Q: What does DFT (r2SCAN) give for a Cl_i center in magnesium boronitride in #194 (remark: may include the filling of a band)?
A: The binding energy of a single interstitial Cl atom is -2.06 eV.

Task: estimate the DFT (r2SCAN) result for interstitial Cl in Nb5Ge in Cmmm (remark: in a cell of 12 atoms).
Answer: binding energy of a single interstitial Cl atom -1.58 eV and lattice volume expansion due to a single chlorine interstitial 19.5 Å3